DFT results

optB88-vdW run on NiHf6Te2 (P31m), phosphorus incorporated on the tellurium sublattice, 1 out of 6 (remark: doubtful: it includes the strain energy of another functional's geometry) finished: substitution energy = -1.64 eV
r2SCAN+SOC run on MgHf2Ga9 (P4/mmm), Ta substituting for Hf, 1 in 8 (remark: doubtful: it includes the strain energy of another functional's geometry) finished: substitution energy = 1.36 eV